Computed values

formula	symmetry	method	volume [Å³ per atom]
ScLiSSe	R3m	r2SCAN	21.3
orthorhombic MnIr₂	Cmmm	MACE-MPA-0 (machine-learned potential)	14.0